DFT results

At the PBEsol level, Cd6ZnSTe6 [Cm] (+1% biaxial strain in the (100) plane) shows a maximum first-shell Cd–neighbour separation r<sub>max</sub> of 2.829 Å and a lattice strain Δd/d<sub>0</sub> of the (100) planes of -0.841 %. At the PBE level, Ag2Cd [Immm] (-1.2% biaxial strain in the (001) plane) shows a maximum first-shell Cd–neighbour separation r<sub>max</sub> of 3.018 Å and a lattice strain Δd/d<sub>0</sub> of the (001) planes of 1.384 %. According to PBE, CdZnPt<sub>2</sub>F<sub>12</sub> [#2] (under biaxial strain of -4.5% in the (001) plane) has a maximum first-shell Cd–neighbour separation r<sub>max</sub> of 2.264 Å and a lattice strain Δd/d<sub>0</sub> of the (001) planes of 5.373 %. At the PBEsol level, CdZn3SO3 [Pm] (+1.5% biaxial strain in the (001) plane) shows a maximum first-shell Cd–neighbour separation r<sub>max</sub> of 2.562 Å and a lattice strain Δd/d<sub>0</sub> of the (001) planes of -1.550 %. According to PBEsol, CoCdB<sub>2</sub> [#38] (at 7.5 GPa) has a maximum first-shell Cd–neighbour separation r<sub>max</sub> of 2.919 Å and a volumetric strain of -4.753 %. At the PBEsol level, Mg<sub>4</sub>CdZnAs<sub>4</sub> [#6] (under biaxial strain of -1.5% in the (100) plane) shows a maximum first-shell Cd–neighbour separation r<sub>max</sub> of 3.046 Å and a lattice strain Δd/d<sub>0</sub> of the (100) planes of 1.192 %. According to PBEsol, PbCdS2O6 [Pm] (+2% uniaxial strain along [001]) has a maximum first-shell Cd–neighbour separation r<sub>max</sub> of 2.477 Å and an avg. transverse strain ε<sub>T</sub> of -0.591 %. At the PBEsol level, CaCdAsI [Pmm2] (+2% uniaxial strain along [001]) shows a maximum first-shell Cd–neighbour separation r<sub>max</sub> of 2.539 Å and an avg. transverse strain ε<sub>T</sub> of -0.801 %.